Simulation summary

We ran DD-PBE0 on HSE06 geometries on the Si-Mg pair (SiGa–MgGa) in monoclinic Ga2O3 (charge +1, spin 1/2, on the Ga site with 4 O at a mean 1.84 Å and the Ga site with 6 O at a mean 2.00 Å, about C1 symmetry, nucleus: Ga with 4 O at 1.81 to 1.92 Å, 1.92 Å from the atom with the most spin) and found that its CQ(⁶⁹Ga) is 36.7 MHz and its net spin within the atom's Voronoi cell is -0.005 electrons.
We ran PBEsol on r2SCAN geometries on interstitial Ni in amorphous ZrSiO4 (charge state q = +3, electron chemical potential at midgap, average over the cells' most stable sites) (remark: not checked against measurements; a learned potential made the glass; charge or spin leaves the guest in some cells; an electronic state is unsure; this method may prefer other sites) and found that its dissolution energy relative to bulk Ni is 3.28 eV and its solution energy referenced to the isolated Ni atom is -2.18 eV.
We ran r2SCAN meta-GGA on Re diffusion by exchange with a vacancy in Mo3Si [Pm-3n] (on the Mo sublattice, in a pair with one Mo vacancy) (remark: not checked against measurements) and found that its binding energy of the solute–vacancy pair (positive values mean binding) is 0.19 eV.
When the reaction Hf-O + H2S → Hf-SH + H-O of one molecule with one Hf-O bond in amorphous HfSiO4 network (pre-reaction complex at one 2.09 Å bond chosen for its low TS energy, attacked Hf coordinated by 6 O, leaving O by 3 Hf at 97° and 151° to that bond) is calculated with r2SCAN+rVV10 (remark: a learned potential made the glass), the Hf···O separation of the attacked centre and the leaving atom is 2.09 Å, the separation between the Hf under attack and the incoming molecule's S is 2.72 Å, the interatomic distance between the reacting molecule's S and the migrating H is 1.35 Å and the d(O_leaving–H_transferred) is 3.21 Å.
When a surface Zn atom (bonded to 3 O; 1.4 Å below the adsorbate-free surface's top heavy atom) beside intact adsorbed SiH4 on hydroxylated wurtzite ZnO(0001), with 5.6 bridging OH per nm² (coverage 0.92 per nm²) is calculated with r2SCAN ΔSCF on r2SCAN+rVV10 geometries (remark: its lab check passed, but had no case like this; the slab has an unscreened polarization field; at best metastable, as a reacted form is lower; a bond of the surface opens), the ΔBE_final(Zn 2p3/2) vs. substrate peak is -0.14 eV.
When Ag diffusion by exchange with a vacancy in Mo2C [Pbcn] (on the Mo site, paired with a V_Mo, axes a < c < b) is calculated with optB86b-vdW on r2SCAN geometries (remark: the same calculation in r2SCAN missed its lab check), the activation energy of diffusion at a fixed vacancy concentration is 2.48 eV.
When rutile TiO2 with 4 V for Ti and 1 Ti vacancy in 12 formula units (lowest arrangement found, stress-free, space group P1) is calculated with HSE06 on r2SCAN+rVV10 geometries (remark: not checked against measurements), the calculated band gap is 2.97 eV.
We ran rev-vdW-DF2 on r2SCAN+rVV10 geometries on one Ne atom in amorphous ZnSnO3 network (at one cell's bottleneck, in a ring of 4 Sn, 1 Zn and 5 O atoms, centred 1.63 Å from the nearest atom of the undisturbed glass, closest contact Ne to O 2.20 Å) (remark: not checked against measurements; a learned potential made the glass; the energy may include a settling of the glass; a lower site may be missing) and found that its ETS − E_min for diffusion (TS: highest point of the easiest path through the glass, min: lowest-energy site) is 1.40 eV.
When the reaction Fe(CO)5 → Fe(CO)4* + CO (neutral ligand's displacement) on hydroxylated α-Al2O3 substrate, (0001) face, bridging OH site density 15.3 nm⁻² (1.37 nm² simulation cell) is calculated with r2SCAN+rVV10, the new Fe-O bond length in the product is 2.14 Å.
When P migration by the interstitial mechanism in RuO2 [P42/mnm] (in the fastest direction, within the (001) plane, under 1 bar of P2, as if the solution stayed dilute and no compound formed) is calculated with RPBE + harmonic transition-state theory on rescaled r2SCAN geometries and vibrations (remark: not checked against measurements; run without spin, though r2SCAN would give the crystal moments; one saddle of the network is mostly a move of host atoms, with an assumed prefactor; a lower path may have been missed), the common logarithm of the permeability coefficient in atoms per metre per second at 400 °C is 6.9 and the common logarithm of the permeability coefficient in atoms per metre per second at 800 °C is 10.6.
We ran HSE06 hybrid DFT on the vacancy-W pair (VIn–WIn) in c-In2O3 (charge +1, spin 1/2, on the In site with 6 O at a mean 2.18 Å and the In site with 6 O at a mean 2.19 Å, about C1 symmetry, nucleus: In with 6 O at 2.11 to 2.22 Å, 2.16 Å from the atom with the most spin) (remark: this charge is never the stable one; the isotropic part lacks core polarization) and found that its smallest-magnitude principal value of the ¹¹⁵In hyperfine tensor is -120 MHz, its ¹¹⁵In A-tensor principal component (middle in magnitude) is -123 MHz and its largest-magnitude principal component of the indium-115 hyperfine interaction is -128 MHz.
We ran r2SCAN meta-GGA on an O atom (bonded to 1 In and 2 Ga; 3.88 Å from the defect) at interstitial H (charge -1; as H on metal; nearest metals In at 1.8 Å, Ga at 2.5 Å, Ga at 2.7 Å, Ga at 2.9 Å and Ga at 3.0 Å) in amorphous ternary oxide containing indium and gallium in a mole ratio of 1 to 5 (remark: such values missed their lab check; a learned potential made the glass; usually not the lowest form at this charge) and found that its ¹⁷O quadrupolar coupling constant C_Q is 5.46 MHz and its ηQ is 0.33.